A thin film exposing the (110) face of WIr₃Co₂ (about 8 Å thick, orientation given in the ordered crystal's axes, with ruthenium in place of the outermost cobalt) was studied in HSE06 hybrid DFT, where its density of states within about 0.2 eV of the Fermi energy equals 0.534 states/eV per atom, its degree of spin polarisation around EF equals 2.62 % and its max. atomic spin moment ms equals 2.142 μB.
Within HSE06 hybrid DFT, the (110) surface of Ta2AuAl in P4mm (8.0 Å film) is found to have a density of states within about 0.2 eV of the Fermi energy of 0.483 states/eV per atom.
A (110)-oriented surface of L10 VPt (5.7 Å slab) was studied in GGA-PBEsol, where its density of states within about 0.2 eV of the Fermi energy equals 1.097 states/eV per atom.
A thin film exposing the (010) face of CrRh₂ (film thickness ca. 14 Å, Miller–Bravais indices {10-10} in the underlying hexagonal lattice) was studied in WC, where its density of states within about 0.2 eV of the Fermi energy equals 1.346 states/eV per atom.
A (100)-oriented surface of Hf₂MoSi₂ in P4/mbm (13.2 Å slab) was studied in TM, where its density of states within about 0.2 eV of the Fermi energy equals 0.649 states/eV per atom.
Within GGA-PBEsol, a thin film exposing the (101̄0) face of Pt₃GeBi₅ (about 11 Å thick, orientation given in the ordered crystal's axes, with antimony in place of the outermost bismuth) (remark: doubtful) is found to have a density of states within about 0.2 eV of the Fermi energy of 0.613 states/eV per atom.
A (0001)-oriented surface of Mg₂PdAl in P6₃/mmc (4.3 Å slab) was studied in BLYP, where its density of states within about 0.2 eV of the Fermi energy equals 0.375 states/eV per atom.
Within BEEF-vdW, a thin film exposing the (112̄0) face of HfAgZn (approximately 9 Å thick) is found to have a density of states within about 0.2 eV of the Fermi energy of 0.999 states/eV per atom.